First-principles data

We ran GFN1-xTB (tight binding) on As substituting for Si (site 1 of 6) in orthorhombic CGeSi6 (Pmm2) (1-in-48 replacement) and found that its density of states within about 0.4 eV of the Fermi level is 0.110 states/eV per atom.
We ran DFT-HSE06 on Ru substituting for In in CuAl2-type AgIn2 (6.25% Ru doping) and found that its density of states within about 0.4 eV of the Fermi level is 0.363 states/eV per atom.
When Se substituting for S (site 6 of 8) in trigonal ordered TaW0.5Mo0.5S4 (P3m1) (1-in-32 replacement) is calculated with HSE06+D3(BJ) (remark: doubtful: the cells may differ in a second way, such as a distortion that only some of them made, so their differences needn't come from the stated change), the density of states within about 0.4 eV of the Fermi level is 0.252 states/eV per atom.
When orthorhombic Ba2Sr2Zn (Fmmm) is calculated with DFT-r2SCAN, the density of states within about 0.4 eV of the Fermi level is 1.098 states/eV per atom.